First-principles data

Compound  Space group  Case  Method  Remark  Result
AgCrS2  R-3m  -  r2SCAN  -  nearest neighbours (Ag–S) 2.36 Å; nearest neighbours (Cr–S) 2.40 Å
HfTi3  Pmmn  -  r2SCAN  -  interband ε2 (3 eV) 16; interband ε2 (5 eV) 8.9
Pt2AgAu  R-3m, #166  -  r2SCAN  -  reflectance (450 nm) 56 %; reflectance (550 nm) 61 %; reflectance (633 nm) 64 %; reflectance (650 nm) 65 %
Sc2Fe2Ge2C  C2/m, #12  -  r2SCAN  metallic, and in good metals electrons carry most of the heat  bulk over shear modulus 1.82; longitudinal sound speed 6.05 km/s; transverse sound speed 3.41 km/s; mean sound speed 3.79 km/s; Debye temperature 460 K; minimum lattice thermal conductivity 1.2 W/(m K)
Cs2InCrCl6  Fm-3m, #225  -  HSE06  -  computed least direct gap 1.69 eV
Y2IrIn  P4/mmm  193Ir Mössbauer spectrum  r2SCAN  -  isomer shift against Ir metal (Ir) 1.65 mm/s
LiTl2CrF6  Fm-3m, #225  -  r²SCAN+U  -  energy above hull 0.0 meV/atom; density 6.97 g/cm³; formation energy with spin-orbit coupling -2.635 eV/atom
Y8RhZn2  C2/m, #12  -  r2SCAN  -  formation energy -0.28 eV/atom